Computed values

Calculations on a neutral Cu-on-Se antisite (next to 1 Cu and 3 Ti) in CuTi4InSe8 [I-4m2] (28-atom cell) with r2SCAN meta-GGA yield a near-Fermi-level density of states (DOS, window half-width ≈ 0.4 eV) of 0.350 states/eV per atom, a spin polarization P close to the Fermi level of 55.40 %, a total spin magnetic moment of the cell of 7.287 μB and a largest local spin magnetic moment μ$_{spin}$ of 0.924 μB.
Calculations on Pt6Al3In5Si [R3] with DFT (PBEsol) yield a volume per atom of 18.1 A^3/atom.
With r2SCAN meta-GGA, we obtain for a neutral interstitial Li atom in Cd$_2$HgZn$_3$S$_6$ [P3m1] (supercell size: 36 atoms, reference: pure elements) (remark: doubtful) a ΔE$_f$ of 0.02 eV.
With r2SCAN meta-GGA, we obtain for a Pt$_2$ZnSi$_2$(110) slab [C2/m] (film 4.1 angstroms in thickness) (remark: doubtful: it includes the strain energy of another functional's geometry) a γ$_{surf}$ of 1.38 J m-2.
Calculations on Ta$_5$Mn$_4$Fe [P4/mmm] with HSE06 hybrid DFT (remark: doubtful: it includes the strain energy of another functional's geometry) yield a ΔE$_f$ of 0.32 eV/atom.
Calculations on Pd$_6$InSn$_7$ [Cm] with r2SCAN meta-GGA yield a ρ of 8.896 g/cm^3, a mean nearest-neighbor separation of 2.716 angstrom, a cell length a of 19.01 angstrom, a lattice parameter b of 4.266 angstrom, a c lattice constant of 7.355 angstrom and a lattice parameter β (conventional cell) of 97.41 deg.
With r²SCAN+D3(BJ), we obtain for Zr substituting for Ta in 2H-TaSe2 [P63/mmc] (4.17% Zr) a cell length a of 3.459 angstrom, a c lattice constant of 12.97 angstrom, an average distance from the dopant site to its 6 nearest neighbors of 2.672 angstrom and a per-atom volume change ΔV/V$_0$ of 0.646 %.
Calculations on FeRuCo4Ga8 [P4/mmm] with r2SCAN meta-GGA (remark: doubtful) yield a volume per atom of 13.5 A^3/atom.
Calculations on Mo$_4$C$_3$ [R3m] with DFT-LDA yield a near-Fermi-level density of states (DOS, window half-width ≈ 0.2 eV) of 0.539 states/eV per atom.
With HISS, we obtain for Co$_2$Pt$_3$Ni$_4$ [C2/m] a near-Fermi-level density of states (DOS, window half-width ≈ 0.2 eV) of 0.244 states/eV per atom, a spin polarization P close to the Fermi level of -22.41 % and a largest local spin magnetic moment μ$_{spin}$ of 2.454 μB.
Calculations on Sr$_2$N$_2$F [C2/c] with PET-MAD-S 1.6 (machine-learned potential) yield a ΔE$_f$ of -1.70 eV/atom.
With HSE06 hybrid DFT, we obtain for a neutral Ni antisite on the Si site in CaCoNiSi$_2$ [I-4m2] (supercell size: 25 atoms, reference: pure elements) (remark: doubtful: it includes the strain energy of another functional's geometry) a ΔE$_f$ of 1.77 eV.
With TM, we obtain for the (010) surface of ZnInNO [Pmc21] (17.4 Å film) a valence band maximum below the vacuum level of 5.40 eV.
With DFT-LDA, we obtain for a K$_3$OBr(100) slab [P4/mbm] (film 7.3 angstroms in thickness) a theoretical minimum direct band gap of 1.089 eV.
With BEEF-vdW, we obtain for a SrCu(11-20) slab [R-3m] (film 8.5 angstroms in thickness) (remark: doubtful) a near-Fermi-level density of states (DOS, window half-width ≈ 0.2 eV) of 0.520 states/eV per atom.
With r²SCAN+rVV10, we obtain for Ta$_2$Sn$_4$Pt$_2$PSe$_{15}$ [P3m1] (dopants far apart) a near-Fermi-level density of states (DOS, window half-width ≈ 0.4 eV) of 0.297 states/eV per atom.
Calculations on Ta3NbPt5 [Imm2] with PET-OMat-S (machine-learned potential) yield a ΔE$_f$ of -0.54 eV/atom.
With HSE12, we obtain for a neutral vacancy on the Cu sublattice in BaPtCu [P-6m2] (calculated in a cell of 24 atoms) a near-Fermi-level density of states (DOS, window half-width ≈ 0.4 eV) of 0.267 states/eV per atom.
Calculations on a Cd substitutional on Al (site 4 of 5) in Ti$_4$CuAl$_5$ [P3m1] (1/20 substitution) with DFT (PBEsol) yield a near-Fermi-level density of states (DOS, window half-width ≈ 0.4 eV) of 0.789 states/eV per atom.
With DFT (PBEsol), we obtain for a Co$_2$Ni(110) slab [I4/mmm] (film 3.4 angstroms in thickness) a vacuum work function of 4.82 eV.
With r²SCAN+SOC, we obtain for a Ba$_2$Ca$_3$Ag$_2$(110) slab [C2/m] (film 4.2 angstroms in thickness) (remark: doubtful: it includes the strain energy of another functional's geometry) a γ$_{surf}$ of 0.53 J m-2.
With r2SCAN meta-GGA, we obtain for a Sr$_2$CdO$_3$(10-10) slab [P-3m1] (film 6.1 angstroms in thickness) (remark: doubtful: the cells may differ in a second way, such as a distortion that only some of them made, so their differences needn't come from the stated change) a γ$_{surf}$ of 1.24 J m-2.
Calculations on La$_6$Al$_2$NO [Fm-3m] with r2SCAN meta-GGA yield a near-Fermi-level density of states (DOS, window half-width ≈ 0.4 eV) of 0.528 states/eV per atom.
With HSEsol, we obtain for a neutral O vacancy (next to 2 Fe) in BaLa4FeCu4O13 [P4/m] (46-atom cell) (remark: doubtful) a total spin magnetic moment of the cell of 18 μB.